Computed values

crystal	space group	case	method	remark	result	measured
Hf$_2$SnS$_5$Se	P3m1	+3% (0001) biaxial strain	HSE06+D3	-	calculated smallest direct gap 2.288 eV; hole mass (harmonic mean over directions) 0.346 m_e; mean in-plane stress, positive in tension 4.375 GPa	-
ordered CuIn$_{0.25}$Ga$_{0.25}$Al$_{0.5}$S$_2$	Amm2	ε_[100] = -2%, uniaxial	DFT-r2SCAN	-	calculated smallest direct gap 1.123 eV	-
CaPbMo$_2$O$_8$ (calcium lead molybdenum oxide)	I-4	-	DFT-r2SCAN	-	calculated smallest direct gap 3.257 eV	-
KTlC2O6	R-3	-	DFT-PBEsol	-	calculated smallest direct gap 2.614 eV	-
Al$_4$ZrTi$_2$O$_{12}$ (aluminum zirconium titanium oxide)	R-3	ε_[11-20] = -1.5%, uniaxial	DFT-HSE06	-	calculated smallest direct gap 5.026 eV	-
ordered GeSe$_{0.75}$Te$_{0.25}$	Pm	ε_[010] = -0.8%, uniaxial	DFT-HSE06	-	calculated smallest direct gap 1.304 eV	-
Ga$_3$Al$_4$P$_6$Sb	R3m	-	DFT-HSE06	-	calculated smallest direct gap 0.825 eV	-
CaHfN$_2$O$_8$	P-3	in the SrHfN$_2$O$_8$ lattice	DFT-HSE06	-	calculated smallest direct gap 5.811 eV	-
ordered Cd$_{0.4}$Hg$_{0.4}$Zn$_{0.2}$Se$_{0.6}$S$_{0.4}$	Cm	-	GW (G0W0 from r2SCAN)	-	calculated smallest direct gap 0.863 eV	-
Cs$_2$PdHgBr$_6$ (cesium palladium mercury bromide)	I4/mmm	-	DD-PBE0	-	calculated smallest direct gap 2.497 eV	-
C$_{10}$H$_8$N$_6$	P2$_1$	-	HLE16	-	calculated smallest direct gap 3.916 eV	-
C$_3$NH$_5$I	-	2D slab, in the C$_3$NH$_5$Br lattice	HSEsol	-	calculated smallest direct gap 4.761 eV	-
SiC	P3m1	-	WC	-	calculated smallest direct gap 2.786 eV	SiC (3C, F-43m): smallest direct gap 6.0 eV (298 K)
Pb$_5$Sn$_2$Se$_7$ (lead tin selenide)	Immm	Immm ordering, 29% unlike pairs	HSE12s	-	calculated smallest direct gap 0.345 eV	-
CSe$_2$	P4$_2$/mnm	-	r2SCAN+D4	-	calculated smallest direct gap 2.519 eV	-
BaLaS$_2$F	P4/nmm	-	DFT-HSE06	-	calculated smallest direct gap 1.346 eV	-
YbBiO$_4$ (ytterbium bismuth oxide)	I4$_1$/amd	-	DFT-PBEsol	4f levels left out	calculated smallest direct gap 0.707 eV	-
TaFeSb (tantalum iron antimonide)	P6$_3$mc	in the ZrFeSb lattice	DFT-HSE06	-	calculated smallest direct gap 0.346 eV	-
C$_6$H$_6$O$_7$	P2$_1$2$_1$2$_1$	under an applied pressure of 0.5 GPa	r2SCAN+rVV10	-	calculated smallest direct gap 4.898 eV	-
Ga$_2$Al$_2$NP$_3$	Cm	+2% (100) biaxial strain	DFT-HSE06	-	calculated smallest direct gap 1.220 eV; hole mass (harmonic mean over directions) 0.280 m_e; energy relative to the unstrained cell 10.17 meV/atom; mean in-plane stress, positive in tension 4.502 GPa	-
BaZrPbO$_5$ (barium zirconium lead oxide)	C2/c	+1% (100) biaxial strain	DFT-PBEsol	-	calculated smallest direct gap 1.081 eV	-
Cd6S5Te	R3	at 3 GPa	DFT-PBEsol	-	calculated smallest direct gap 0.924 eV	-
C$_5$H$_4$N$_2$O$_3$S$_2$	P-1	-3.6% (001) biaxial strain	DFT-r2SCAN	-	calculated smallest direct gap 2.446 eV	-
In$_2$Ga$_3$Al$_2$As$_7$ (indium gallium aluminum arsenide)	R3m	-	DFT-HSE06	-	calculated smallest direct gap 0.975 eV	-